amorphous InGaZnO4 cooled from the melt at 3 K/ps, Zn atom (bonded to 4 O; 2.61 Å from the defect) at interstitial H (charge +1; as a hydroxyl; nearest metals In at 2.6 Å, Zn at 2.6 Å, In at 2.6 Å, Ga at 2.7 Å and Zn at 2.9 Å) by r2SCAN (remark: not checked against measurements; a learned potential made the glass; includes a lasting rearrangement of the glass; without the cell's charged background, about 0.2 eV higher per unit of positive charge; with the core hole its sign may differ) => initial-state Zn 1s binding energy relative to the average for zinc in the defect-free film -0.09 eV, Zn 1s binding energy shift in the initial-state approximation, relative to the same atom without the defect -0.02 eV